Calculated properties

With DD-r2SCAN + one-dimensional multiphonon theory with HSE06 coupling, we obtain for H at an interstitial site next to N at an interstitial site in monoclinic HfO<sub>2</sub> (net spin 1 μB at charge -1 and 0 μB at charge -2, in a metastable form at charge -2) (remark: one charge is never the lowest (negative U); the same atoms are lower as another defect; the host also self-traps holes; from an extrapolated curve; other routes probably dominate; near or past the s-wave limit, so it only shows fast capture; depends on where the coupling is taken; such values missed their lab check badly, and real capture can be far faster) a direct multiphonon capture cross-section at 300 K (hole capture at charge -2) of 2e-19 cm².

With HISS + one-dimensional multiphonon theory with HSE06 coupling, we obtain for Pb on the Si site in beta-Si<sub>3</sub>N<sub>4</sub> (net spin 0 μB at charge 0 and 1 μB at charge -1) (remark: one charge is never the lowest (negative U); such values missed their lab check badly, and real capture can be far faster) a direct multiphonon capture cross-section at 300 K (electron capture at charge 0) of 2.8e-18 cm².

Calculations on an oxygen–zinc divacancy in indium gallium zinc oxide InGaZnO<sub>4</sub> (space group P2/m) (with its cations ordered, on the O site with 2 Ga + 2 Zn neighbours at a mean 1.99 Å, net spin 1 μB at charge +1 and 0 μB at charge 0) with HSE06 + one-dimensional multiphonon theory (remark: one charge is never the lowest (negative U); the carrier changes its orbital on the way; other routes probably dominate; depends on where the coupling is taken; such values missed their lab check badly, and real capture can be far faster) yield a direct multiphonon capture cross-section at 300 K (electron capture at charge +1) of 1e-18 cm², a direct multiphonon capture cross-section at 150 K (electron capture at charge +1) of 8.1e-20 cm², a direct multiphonon capture cross-section at 450 K (electron capture at charge +1) of 7.4e-18 cm², a direct multiphonon capture coefficient at 300 K (electron capture at charge +1) of 2.3e-11 cm³/s and an activation energy of the capture cross-section near 300 K (electron capture at charge +1) of 0.12 eV.

Calculations on Ge on the Ga site next to H at an interstitial site in gallium nitride GaN (net spin 1 μB at charge +1 and 0 μB at charge 0, in a metastable form at charge 0) with DD-r2SCAN + one-dimensional multiphonon theory with HSE06 coupling (remark: one charge is never the lowest (negative U); the pair isn't bound at some charges; from an extrapolated curve; near or past the s-wave limit, so it only shows fast capture; such values missed their lab check badly, and real capture can be far faster) yield a direct multiphonon capture cross-section at 300 K (electron capture at charge +1) of 9.7e-13 cm².

Calculations on Li on Ga's site in beta-Ga2O3 (space group C2/m) (on the Ga site with 4 O neighbours at a mean 1.84 Å, net spin 1 μB at charge -1 and 0 μB at charge -2, in a metastable form at charge -2) with HISS + one-dimensional multiphonon theory with HSE06 coupling (remark: depends on where the coupling is taken; such values missed their lab check badly, and real capture can be far faster) yield a direct multiphonon capture cross-section at 300 K (electron capture at charge -1) of 1.4e-23 cm².

Calculations on interstitial Ge in diamond cubic Si (space group Fd-3m) (net spin 0 μB at charge +2 and 1 μB at charge +1) with HSE06 + one-dimensional multiphonon theory (remark: one charge is never the lowest (negative U); other routes probably dominate; such values missed their lab check badly, and real capture can be far faster) yield a direct multiphonon capture cross-section at 300 K (hole capture at charge +1) of 8.6e-21 cm², a direct multiphonon capture cross-section at 150 K (hole capture at charge +1) of 8.5e-24 cm², a direct multiphonon capture cross-section at 450 K (hole capture at charge +1) of 1.7e-19 cm², a direct multiphonon capture coefficient at 300 K (hole capture at charge +1) of 1.3e-13 cm³/s and an activation energy of the capture cross-section near 300 K (hole capture at charge +1) of 0.22 eV.

With HISS + one-dimensional multiphonon theory with HSE06 coupling, we obtain for Sb on the Si site next to a vacancy on the Ge sublattice in zinc-blende Si<sub>0.5</sub>Ge<sub>0.5</sub> (space group F-43m) (an ordered alloy, net spin 1 μB at charge 0 and 0 μB at charge -1) (remark: the same atoms are lower as another defect; may be a broken-symmetry spin state; it has rearranged away from the named sites; a lower electronic state was found; the carrier changes its orbital on the way; a real capture probably passes through an excited state; one vibration describes it poorly; from an extrapolated curve; such values missed their lab check badly, and real capture can be far faster) a direct multiphonon capture cross-section at 300 K (electron capture at charge 0) of 6.2e-22 cm².

With DD-r2SCAN + one-dimensional multiphonon theory with HSE06 coupling, we obtain for As on Si's site next to a vacancy of C in 4H-SiC (space group P63mc) (on the hexagonal site of C and the hexagonal site of Si, net spin 1 μB at charge +2 and 0 μB at charge +1) (remark: other routes probably dominate; depends on where the coupling is taken; such values missed their lab check badly, and real capture can be far faster) a direct multiphonon capture cross-section at 300 K (hole capture at charge +1) of 3e-21 cm².

With r2SCAN + one-dimensional multiphonon theory with HSE06 coupling, we obtain for Rh on the Al site in α-Al<sub>2</sub>O<sub>3</sub> (space group R-3c) (net spin 1 μB at charge +1 and 0 μB at charge 0) (remark: from an extrapolated curve; depends on where the coupling is taken; such values missed their lab check badly, and real capture can be far faster) a direct multiphonon capture cross-section at 300 K (hole capture at charge 0) of 1.5e-16 cm².

Calculations on Al on the In site in cubic In<sub>2</sub>O<sub>3</sub> (on the In site with 6 O neighbours at a mean 2.19 Å, net spin 1 μB at charge +1 and 0 μB at charge 0, in a metastable form at charge 0) with HSE06 + one-dimensional multiphonon theory (remark: the host also self-traps holes; from an extrapolated curve; such values missed their lab check badly, and real capture can be far faster) yield a direct multiphonon capture cross-section at 300 K (hole capture at charge 0) of 1.2e-15 cm², a direct multiphonon capture cross-section at 150 K (hole capture at charge 0) of 1.4e-15 cm², a direct multiphonon capture cross-section at 450 K (hole capture at charge 0) of 1.2e-15 cm², a direct multiphonon capture coefficient at 300 K (hole capture at charge 0) of 6.5e-09 cm³/s and an activation energy of the capture cross-section near 300 K (hole capture at charge 0) of 0.00 eV.

With HSE06 + one-dimensional multiphonon theory, we obtain for Be on C's site in C (space group Fd-3m) (net spin 1 μB at charge -1 and 0 μB at charge -2) (remark: from an extrapolated curve; other routes probably dominate; such values missed their lab check badly, and real capture can be far faster) a direct multiphonon capture cross-section at 300 K (hole capture at charge -2) of 5.1e-21 cm², a direct multiphonon capture cross-section at 150 K (hole capture at charge -2) of 9.6e-21 cm², a direct multiphonon capture cross-section at 450 K (hole capture at charge -2) of 4.6e-21 cm², a direct multiphonon capture coefficient at 300 K (hole capture at charge -2) of 7.7e-14 cm³/s and an activation energy of the capture cross-section near 300 K (hole capture at charge -2) of -0.02 eV.

Calculations on Ru on Zr's site in monoclinic ZrO2 (space group P21/c) (net spin 1 μB at charge -1 and 0 μB at charge -2) with HSE06 + one-dimensional multiphonon theory (remark: depends on where the coupling is taken; such values missed their lab check badly, and real capture can be far faster) yield a direct multiphonon capture cross-section at 300 K (electron capture at charge -1) of 1.4e-20 cm², a direct multiphonon capture cross-section at 150 K (electron capture at charge -1) of 3e-21 cm², a direct multiphonon capture cross-section at 450 K (electron capture at charge -1) of 3e-20 cm², a direct multiphonon capture coefficient at 300 K (electron capture at charge -1) of 9.2e-14 cm³/s and an activation energy of the capture cross-section near 300 K (electron capture at charge -1) of 0.05 eV.

With HISS + one-dimensional multiphonon theory with HSE06 coupling, we obtain for S on the O site in alpha-quartz SiO<sub>2</sub> (space group P3<sub>2</sub>21) (net spin 1 μB at charge +1 and 0 μB at charge 0) (remark: such values missed their lab check badly, and real capture can be far faster) a direct multiphonon capture cross-section at 300 K (hole capture at charge 0) of 2.2e-18 cm².

With DD-r2SCAN + one-dimensional multiphonon theory with HSE06 coupling, we obtain for Au on Ge's site in diamond-cubic Ge (space group Fd-3m) (net spin 0 μB at charge +1 and 1 μB at charge 0) (remark: the spin is unsure; the carrier changes its orbital on the way; depends on the cell's size; such values missed their lab check badly, and real capture can be far faster) a direct multiphonon capture cross-section at 300 K (hole capture at charge 0) of 3.1e-14 cm².

Calculations on W on the Hf site in ordered Hf<sub>0.5</sub>Zr<sub>0.5</sub>O<sub>2</sub> (space group Pc) (net spin 3 μB at charge -1 and 2 μB at charge -2) with HSE06 + one-dimensional multiphonon theory (remark: one charge is never the lowest (negative U); from an extrapolated curve; such values missed their lab check badly, and real capture can be far faster) yield a direct multiphonon capture cross-section at 300 K (electron capture at charge -1) of 2.9e-17 cm², a direct multiphonon capture cross-section at 150 K (electron capture at charge -1) of 4.4e-18 cm², a direct multiphonon capture cross-section at 450 K (electron capture at charge -1) of 7.1e-17 cm², a direct multiphonon capture coefficient at 300 K (electron capture at charge -1) of 2.6e-10 cm³/s and an activation energy of the capture cross-section near 300 K (electron capture at charge -1) of 0.06 eV.